Computed values

With r²SCAN, we obtain for NaPtPS4 in I4/mcm a hole eff. mass (ab plane) of 2.1 m_0 and a hole effective mass along [001] of 1.0 m_0.

Calculations on Cs2Ce2CdS6 in C2/m with r2SCAN+rVV10 yield a hole effective mass along the b axis of 2.7 m_0, a hole effective mass at 4° from the a axis of 3.6 m_0 and a m_h* (4° from c*) of 18 m_0.

Calculations on ZnSeBr in P2/m with r2SCAN+rVV10 yield a hole effective mass along the b axis of 0.26 m_0, a hole effective mass at 3° from [101] of 1.5 m_0 and a hole effective mass at 5° from [101̄] of 4.4 m_0.

Calculations on Na₂LaScTe₄ in P2/m with r2SCAN+rVV10 yield a hole effective mass at 3° from the a axis of 0.34 m_0, a hole effective mass along the b axis of 0.58 m_0 and a m_h* (3° from c*) of 2.6 m_0.

With r2SCAN+rVV10, we obtain for Rb2CeCuCl8 in P-1 a hole effective mass along [001] of 6.0 m_0.

With r²SCAN, we obtain for Y₂OSe₂ in Pnma a m*_h,a of 0.59 m_0, a hole effective mass along the b axis of 2.2 m_0 and a hole effective mass along [001] of 2.5 m_0.

With r2SCAN+rVV10, we obtain for RbAuI₆ in P1̄ an effective mass of holes at 18° to the ac-plane normal of 0.77 m_0, a hole effective mass at 24° from [11̄1] of 1.4 m_0 and a hole effective mass at 12° from [101̄] of 3.7 m_0.

With r²SCAN, we obtain for TbCuSnS₃ in P2₁/m a hole effective mass at 8° from the c axis of 0.68 m_0, a valence-band hole effective mass at an angle of 8° to the reciprocal axis a* of 1.0 m_0 and a hole effective mass along the b axis of 2.7 m_0.

With r2SCAN+rVV10, we obtain for C₁₂H₁₆Br₄CuN₂ in P1̄ a hole effective mass at 6° from [11̄0] of 20 m_0 and a hole effective mass at 4° from [110] of 50 m_0.

With r2SCAN+rVV10, we obtain for (H₃O)₂GeF₆·2H₂O in P2₁/c a hole effective mass along [001] of 2.8 m_0 and a hole effective mass along the b axis of 10 m_0.

With r²SCAN, we obtain for Hf2FePtBi2 in I-42d a hole eff. mass (ab plane) of 1.3 m_0 and a hole effective mass along [001] of 5.7 m_0.

With r²SCAN, we obtain for Cs₃RbRe₂O₈ in C2/m a hole effective mass along the b axis of 5.9 m_0.

With r2SCAN+rVV10, we obtain for CsCrP₂TeS₆ in C2 a m*_h,a of 1.1 m_0, a hole effective mass along the b axis of 2.0 m_0 and an out-of-plane hole effective mass (⊥ ab) of 9.1 m_0.

Calculations on Ca2NbN3 in C2/c with r²SCAN yield a hole effective mass at 7° from [101̄] of 0.32 m_0, a hole effective mass at 26° from [101] of 1.2 m_0 and a hole effective mass along the b axis of 1.3 m_0.

Calculations on Na₂YRhO₄ in P2/m with r²SCAN yield a m*_h (∥ [101̄]) of 1.9 m_0, a hole effective mass along the b axis of 2.2 m_0 and a hole effective mass at 6° from [101] of 3.5 m_0.

Calculations on Ni₅(SeO₃)₄Cl₂ in P1̄ with r2SCAN+U yield a hole effective mass at 27° from [11̄1] of 12 m_0 and a hole effective mass at 24° from [111] of 28 m_0.

Calculations on ordered K₀.₂Na₀.₈Cl in R3̄m with r²SCAN yield a hole eff. mass (ab plane) of 5.6 m_0 and a hole effective mass along [001] of 7.7 m_0.

Calculations on CaCuN in P4₂/mmc with r²SCAN yield a hole eff. mass (ab plane) of 1.0 m_0.

With r²SCAN, we obtain for CaTiTeO₆ in P312 a hole eff. mass (ab plane) of 8.5 m_0 and a hole effective mass along [001] of 4.5 m_0.

With r²SCAN, we obtain for La₂YNpO₈ in P2/m an out-of-plane hole effective mass (⊥ ab) of 0.70 m_0, a hole effective mass along the b axis of 5.1 m_0 and a m*_h,a of 10 m_0.

With r²SCAN, we obtain for K4Zr5O12 in P-3m1 a hole eff. mass (ab plane) of 1.6 m_0.

Calculations on LuBi(BO₃)₂ in R3̄ with r²SCAN yield a hole eff. mass (ab plane) of 1.8 m_0 and a hole effective mass along [001] of 3.0 m_0.

Calculations on Na₄Ca₂SnP₄ in Cc with r2SCAN+rVV10 yield a m_h* (7° from c*) of 0.27 m_0, a hole effective mass along the b axis of 1.4 m_0 and a hole effective mass at 7° from the a axis of 1.6 m_0.

Calculations on Li₂CrTi₂S₆ in C2/m with r²SCAN yield a hole effective mass along the b axis of 0.70 m_0, a hole effective mass at 8° from the a axis of 8.4 m_0 and a m_h* (8° from c*) of 48 m_0.